Simulation summary

formula, space group, system, theory, remark, result, experiment
orthorhombic MoNbTaP3, No. 38, -, GGA-PBEsol, -, compression modulus 217 GPa, -
Bi2Sb2Se3Te3, -, "neutral antimony-on-tellurium antisite (Sb(Te)) (3-fold site) in a sheet, vs. pure elements, 20 atoms/cell", HSE06, "doubtful: the cells may differ in a second way, such as a distortion that only some of them made, so their differences needn't come from the stated change", E_f 1.05 eV, -
Pt5Cu6Zn, Immm, -, r²SCAN, "doubtful: the average over energy may be far from the value at the Fermi level itself, and can even change the other way", mean density of states in a window of roughly ±0.4 eV centred on E_F 0.565 states/eV per atom, -
orthorhombic MgSiPAs, No. 24, -, GGA-PBEsol, -, conduction-band effective mass 0.34 mₑ, -
monoclinic Mo3WS6Te2, No. 6, "neutral interstitial hydrogen (H(i)), 24-site supercell", r²SCAN+rVV10, -, largest host-atom relaxation distance 0.070 Å, -
tetragonal CuAg2PS4, No. 82, -, HSE03, -, computed minimum vertical band gap 2.321 eV, -
Fe5AlSi4, P4/mmm, "(101) surface, 10.8 Å film", LDA, -, magnetization M 0.23 μB/atom, -
Ba2Ca2As2O, I4/mmm, "Te substituting for As, 1 in 10", optB88-vdW, doubtful: it includes the strain energy of another functional's geometry, substitution energy -0.26 eV, -
rhombohedral Al7P2As3Sb2, No. 160, "neutral native aluminum interstitial (Al(i)), 56-site supercell", rMS-RPBEl, doubtful, total spin moment per cell 0.333 Bohr magnetons; maximum atom-resolved spin moment 0.038 Bohr magnetons, -
tetragonal PtNiTa2Si2, No. 115, -, mBEEF, -, mean density of states in a window of roughly ±0.4 eV centred on E_F 0.834 states/eV per atom, -
monoclinic NbTa2Se6H3, No. 8, -, HSE06+D3, -, mean separation ⟨d⟩ between tantalum and its 3 closest neighbors 1.964 Å; mean separation ⟨d⟩ between niobium and its 3 closest neighbors 1.952 Å, -
Hf4Nb2TiC7, Imm2, "Ta substituting for Nb (site 1 of 2), 1 in 4", r²SCAN, -, mean density of states in a window of roughly ±0.4 eV centred on E_F 0.228 states/eV per atom, -
monoclinic SnTaZrSe6, No. 8, "isolated sheet, 1L", rVV10, doubtful, workfunction 5.48 eV, -
monoclinic ordered Mg0.5Hg0.5Se, No. 8, "(010) slab, 4.3 Å thick film", LDA, doubtful: it includes the strain energy of another functional's geometry, surface energy γ 0.42 J/m^2, -
Ca3N2, C2/m, "(100) surface, 19.4 Å film", HSE06, -, surface energy γ 0.88 J/m^2, -
W4MoS7Se3, Cm, -, HSE06, -, computed largest E_g near the Fermi energy 1.600 eV; computed E_gap (HOMO-LUMO) 1.600 eV, -
MgPt4Ni4, I4/mmm, -, GGA-PBEsol, -, elastic tensor component C13 178.3 GPa; elastic tensor component C33 290.6 GPa; elastic tensor component C44 136.3 GPa; highest Gamma-point phonon wavenumber of the calculated cell 364.1 cm^-1; maximum atom-resolved spin moment 0.395 Bohr magnetons; VRH Poisson's ratio 0.310, -
monoclinic NiRu5Nb4, No. 12, -, r²SCAN, -, shortest nearest-neighbor distance 2.583 Å, -
Ta2WMn, Fm-3m, "Cr substituting for W, 25% Cr", PBEsol+DMFT, -, largest long-lived d-shell local moment in the paramagnetic state 0.416 Bohr magnetons; maximum instantaneous local moment of a d shell 2.045 Bohr magnetons, -
fluorite-type HgF2, -, "indium at the mercury position (In(Hg)), site fraction 1/16", PBEsol+D3(BJ), doubtful: it includes the strain energy of another functional's geometry, substitution energy -4.10 eV, -
orthorhombic ordered AlP0.5As0.5, No. 21, "germanium at the arsenic position (Ge(As)) (site 1 of 2), site fraction 1/12", GGA-PBEsol, -, substitution energy 2.00 eV, -
cubic Mg3Ba, No. 225, -, vdW-DF-cx, -, mean density of states in a window of roughly ±0.2 eV centred on E_F 0.800 states/eV per atom, -
NiPtLi12, P2/m, -, MS-PBEl, -, computed E_gap 0.00 eV, -
trigonal AuAcAsH, No. 156, "magnesium at the gold position (Mg(Au)), site fraction 1/8", GGA-PBEsol, -, substitution energy -0.09 eV, -
tetragonal Pd2Ti, No. 139, "gallium at the palladium position (Ga(Pd)), site fraction 1/18", r²SCAN, -, mean density of states in a window of roughly ±0.4 eV centred on E_F 0.528 states/eV per atom, -
Sc5Sn3, P63/mcm, "Ga substituting for Sn, 1 in 12", GGA-PBEsol, -, mean density of states in a window of roughly ±0.4 eV centred on E_F 0.764 states/eV per atom, -
tetragonal BiBa4P, No. 123, "neutral barium vacancy (V(Ba)), vs. pure elements, 24 atoms/cell", r²SCAN, -, E_f 0.71 eV, -
monoclinic Ga7P4Sb3, No. 8, "arsenic at the antimony position (As(Sb)) (site 1 of 3), site fraction 1/9", r²SCAN, -, substitution energy -0.75 eV, -
SrBi2O4, C2/m, -, HSE06+D3(BJ), -, computed largest E_g near the Fermi energy 3.759 eV; computed E_gap (HOMO-LUMO) 3.759 eV, -
rhombohedral TiHf6N7, No. 166, "zirconium at the hafnium position (Zr(Hf)) (site 1 of 3), 5.56% Zr-doped", GGA-PBEsol, -, mean density of states in a window of roughly ±0.4 eV centred on E_F 0.322 states/eV per atom, -
Pu2Rh2In, P4/mbm, -, optB86b-vdW+SOC, -, mean density of states in a window of roughly ±0.2 eV centred on E_F 2.422 states/eV per atom; maximum atom-resolved spin moment 4.370 Bohr magnetons; maximum absolute site-resolved orbital moment m_orb 2.511 Bohr magnetons, -
beta-PbO2, P42/mnm, "Se substituting for O, 1 in 16", HSE12, -, computed largest E_g near the Fermi energy 0.464 eV; computed E_gap (HOMO-LUMO) 0.464 eV, "undoped PbO2 (β, P42/mnm): optical gap 1.7 eV"